Simulation summary

LAK on r2SCAN geometries run on amorphous mixed oxide of indium, gallium and zinc in the atomic proportions 4:1:1, H atom (of a hydroxyl; nearest O at 1.015 and 1.57 Å; its O has Zn at 2.05 Å (which has 4 O), In at 2.16 Å (6 O), In at 2.16 Å (6 O)) at interstitial H (charge +1; as a hydroxyl; nearest metals Zn at 2.2 Å, Zn at 2.3 Å, In at 2.7 Å, In at 2.7 Å and In at 2.8 Å) (remark: such values missed their lab check, which had only other elements; a learned potential made the glass; includes a lasting rearrangement of the glass) finished: NQCC C_Q for ²H = 0.157 MHz, asymmetry ηQ of the quadrupole coupling tensor = 0.06
HSE06 on r2SCAN+rVV10 geometries run on three-layer WSe2/MoSe2/WSe2 van der Waals heterostructure with the bottom-to-top stacking sequence AbA CaC AbA, stacking sequence read from the bottom up, capital letters denote anions, lattice-matched by strain (remark: not checked against measurements) finished: VBM at Γ relative to the vacuum level above = -5.416 eV, proportion of the valence-band-edge state localised in layer 1 from the bottom = 26 %, proportion of the valence-band-edge state localised in layer 2 from the bottom = 48 %, proportion of the valence-band-edge state localised in layer 3 from the bottom = 26 %, CBM energy at the K point referenced to the top-surface vacuum level = -3.830 eV, projected weight of the lowest-energy conduction band state on layer 1 from the bottom = 0.00 %
r2SCAN+rVV10 run on α-Al2O3(0001) (initially bare) at a coverage of 5.1 HF/nm², 1.37 nm² supercell (remark: a rebuilt layer, which a real surface needn't reach) finished: vacuum-level shift ΔE_vac from the unmodified surface, with the slab-interior potential as reference = 1.79 eV
RPBE//rev-vdW-DF2 run on elementary step CH3CO* + O* → CH2CO* + OH* on Ru(10-15) finished: E_act vs. separately adsorbed reactants = 1.53 eV
hybrid DFT (HSE06) run on near-interfacial In DB backed by one O and two P in the HfO2/InP(001) heterostructure (In-terminated substrate), 0.9 Å into the InP from interface 2, the lower cation-terminated (001) face of InP against HfO2, total charge +1, reaction: In-H + H in a bond of the channel → bare In + H2 (remark: one path at one site in one model; the bonds that change differ from those named; the reactants have a lower arrangement; the products have a lower arrangement; not checked against measurements) finished: energy difference between final and initial states, E_f − Ei = -0.81 eV
rev-vdW-DF2 run on Mo(NH)Br4 adsorbed on Mo/N-terminated β-Mo2N(001) (remark: this method missed its lab check) finished: formation energy w.r.t. Mo(s) + HBr(g) + NH3(g) + H2(g) = -7.14 eV
DFT (r2SCAN) run on amorphous gallium zinc oxide with an atomic Ga:Zn ratio of 1:5, O atom (bonded to 1 Ga and 3 Zn; 2.75 Å from the defect) at interstitial H (charge -1; as H on metal; nearest metals Zn at 1.6 Å, Zn at 2.7 Å, Zn at 2.8 Å, Zn at 3.0 Å and Zn at 3.2 Å) (remark: not checked against measurements; a learned potential made the glass; usually not the lowest form at this charge; includes a lasting rearrangement of the glass; without the cell's charged background, about 0.2 eV higher per unit of positive charge; with the core hole its sign may differ) finished: O 1s binding energy shift in the initial-state approximation, relative to the O mean in the pristine film = -0.14 eV, O 1s binding energy shift without final-state effects, relative to the same atom in the absence of the defect = -0.06 eV
B2GP-PLYP-D3(BJ)//ωB97X-D3(BJ) run on gas-phase dissociative ionization e⁻ + GeH3(OiPr) → GeH2(OiPr)⁺ + H + 2 e⁻ (remark: not checked against measurements) finished: thermodynamic threshold energy at 0 K = 10.43 eV